compound	space group	theory	remark	formation energy [eV/atom]
chalcopyrite ZnGeSb2	-	r2SCAN-L	doubtful: it includes the strain energy of another functional's geometry	-0.05
monoclinic KRbAuBr3F	#6	DFT (LDA)	doubtful: it includes the strain energy of another functional's geometry	-1.50
rhombohedral ordered In0.6Ga0.2Al0.2Sb	#160	DFT-HSE06	-	-0.23
monoclinic Na2ZnSiSe2S2	#5	DFT-HSE06	doubtful: it relaxed to a cell whose proportions differ from the given one's by over 8%	-1.00
cubic Cs2NaAlBr6	#225	PBEsol+D3(BJ)	doubtful: it includes the strain energy of another functional's geometry	-1.79
rhombohedral ZnHfO3	#161	DFT (LDA)	doubtful: it includes the strain energy of another functional's geometry	-3.00
SrPbCu2Sb2	P-3m1	DFT-PBEsol	-	-0.31
monoclinic ordered Mg0.5Cd0.25Zn0.25O	#8	DFT-PBEsol	-	-1.93
TaMo2	P4/mmm	MS2	-	-0.15
hexagonal LiCu6In	#187	DFT-HSE06	-	-0.05
CsKLiInCl6	P3m1	r2SCAN+D3(BJ)-ATM	-	-1.98
LaRh2P2	I4/mmm	DFT-r2SCAN	-	-1.18
TiAu3	Pm-3m	DFT-HSE06	-	-0.14
rhombohedral CaMg2P2O8	#148	DFT (LDA)	doubtful: it includes the strain energy of another functional's geometry	-3.03
tetragonal InGe	#123	RPA@r2SCAN	-	0.30
monoclinic LiScSSe	#9	DFT-r2SCAN	-	-1.75
tetragonal SrNb2Au2	#139	DFT-r2SCAN	-	-0.08
tetragonal Cu3In	#139	DFT-PBEsol	-	0.02
trigonal Sn2GeSSe5	#156	PET-MAD-S 1.6+D3(BJ) (machine-learned potential)	-	-0.34
Cu2Si	P4/nmm	DFT-r2SCAN	-	0.05
triclinic InS3	#1	rSCAN	doubtful: it includes the strain energy of another functional's geometry	-0.38
tetragonal Hf4Ru	#87	DFT-PBEsol	-	-0.27
tetragonal Zr2MoAu	#123	DFT-r2SCAN	-	-0.37
trigonal ordered Sc0.25Ga0.25Al0.5N	#156	PET-OMat-S (machine-learned potential)	-	-1.22